GGA-PBEsol gives Ca6Al2N (calcium aluminum nitride) (C2/m) a formation enthalpy of -0.39 eV atom⁻¹.

BLYP gives K3NaZn2Se4 (potassium sodium zinc selenide) (Cm) a direction-averaged hole mass mh (harmonic mean) of 0.887 m_e.